| Formula | Symmetry | System | Functional | Remark | Smallest-magnitude principal value of the ²⁹Si hyperfine tensor [MHz] | Intermediate-magnitude principal value of the ²⁹Si hyperfine tensor [MHz] | ²⁹Si A-tensor eigenvalue of greatest magnitude [MHz] |
|---|---|---|---|---|---|---|---|
| diamond cubic Si | Fd-3m | Ga on Si's site next to Zn on Si's site, charge 0, spin 1/2, about Cs symmetry, nucleus: Si with 4 Si at 2.35 to 2.36 Å, 2.35 Å from the atom with the most spin, mean of 2 alike | HSE | probably depends on the cell's size; the isotropic part lacks core polarization | 2.81 | 3.54 | -9.62 |